[r2SCAN meta-GGA] Ba3BiO6 (P21/c, no. 14): magnetic moment per atom = 0.1 Bohr magnetons per atom
[r²SCAN and r²SCAN+rVV10] CaCl2-type Br2Ca (Pnnm, no. 58): frequency of the highest polar LO mode = 262 1/cm
[r2SCAN meta-GGA] ordered GeSe0.25S0.75 (P-1, no. 2): isotropic average of the electronic dielectric tensor = 11.20, orientationally averaged static dielectric constant ε(0) = 18.3, mean polar optical phonon energy = 33 meV, ⟨ħω_ph⟩ = 21 meV
[r²SCAN+U] Ba4CoNbO8 (Cmmm) (remark: without LO-TO splitting): highest Γ-point phonon frequency = 738 1/cm
[r²SCAN + spin-orbit coupling] stannite Cu2GeS4Zn (I-42m, no. 121) (remark: The undoped crystal's own electrons and holes change the coefficient by 10 μV/K or more up to 10¹⁹ per cm³ at 900 K, and the second set's often at heavier doping and lower temperature too. Those values hang on the gap, and on giving electrons and holes the same relaxation time. r2SCAN usually makes a gap too narrow. HSE06 gives these bands a gap of 1.64 eV): undoped electrical conductivity over relaxation time along the a axis at 600 K = 0.0029 ×10¹⁸ per Ω m s, undoped electrical conductivity over relaxation time along the a axis at 900 K = 0.070 ×10¹⁸ per Ω m s, undoped conductivity σ along lattice vector c divided by scattering time τ at 600 K = 0.0025 ×10¹⁸ per Ω m s, undoped conductivity σ along lattice vector c divided by scattering time τ at 900 K = 0.056 ×10¹⁸ per Ω m s
[r²SCAN+U] O6Sr2VZr (P-1, no. 2) (remark: without LO-TO splitting): highest Γ-point phonon frequency = 819 1/cm
[r2SCAN meta-GGA] As2BaZn2 (P-3m1, no. 164), at 300 K: median mean free path of heat-carrying phonons = 44 nm, v_median of heat-carrying phonons = 2.2 km/s, median phonon scattering time for heat-carrying modes = 17 ps
[HSE06 + spin-orbit coupling] Cs2Se3Sn (C2/m, no. 12), conduction electrons: S (900 K, doping 1e+18 cm⁻³) = -693 uV/K, S (900 K, doping 1e+19 cm⁻³) = -495 uV/K, S (900 K, doping 1e+20 cm⁻³) = -301 uV/K, S (900 K, doping 1e+21 cm⁻³) = -125 uV/K
[r²SCAN+U and HSE06] CoFe2O12P3 (R-3c, no. 167): frequency of the highest polar LO mode = 1275 1/cm
[r2SCAN meta-GGA] Rb2MgFeH6 (P-3m1), at 300 K: cutoff frequency for 50% of the phonon heat transport = 153 1/cm, cutoff frequency for 90% of the phonon heat transport = 265 1/cm
[r²SCAN+rVV10] P2Rb2S6 (Immm, no. 71): mean onsite force constant of the rubidium atoms = 27 N/m, mean onsite force constant of the phosphorus atoms = 383 N/m, mean onsite force constant of the sulfur atoms = 154 N/m
[r2SCAN meta-GGA] Ba3Bi2O9Ru (P-1, no. 2): maximum phonon frequency = 663 1/cm, average phonon frequency = 240 1/cm, Debye temperature θD from the average phonon frequency = 461 K, width of the widest forbidden frequency range between phonon bands = 16 1/cm, zero-point energy (ZPE) = 44.7 meV atom⁻¹, specific heat cv at 298 K = 0.302 J g⁻¹ K⁻¹
[r2SCAN meta-GGA] CdLi2O4Si (Pmn21, no. 31): elastic stiffness constant C11 = 201 GPa, elastic stiffness constant C12 = 81.3 GPa, elastic stiffness constant C13 = 79.8 GPa, elastic stiffness constant C22 = 112 GPa, elastic stiffness constant C23 = 37.2 GPa, elastic stiffness constant C33 = 159 GPa
[r2SCAN meta-GGA] AsCaCuHO5 (P212121, no. 19), at 600 K: third-order anharmonic force in classically sampled thermal configurations as a percent of the harmonic force = 25, percentage of the inverse lifetime of heat-carrying phonons due to four-phonon collisions = 14, off-diagonal contribution to lattice thermal conductivity in percent = 38
[r²SCAN and HSE06] Mn2O3Pr2Se2 (I4/mmm, no. 139): centre of the most intense infrared absorption band = 342 1/cm, band strength A of the most intense IR absorption = 2740 km/mol, combined IR intensity of all vibrational modes = 7242 km/mol, frequency of the highest polar LO mode = 544 1/cm
[r²SCAN + spin-orbit coupling] AlFNaO4P (C2/c, no. 15), conduction electrons: S (900 K, doping 1e+18 cm⁻³) = -542 uV/K, S (900 K, doping 1e+19 cm⁻³) = -346 uV/K, S (900 K, doping 1e+20 cm⁻³) = -162 uV/K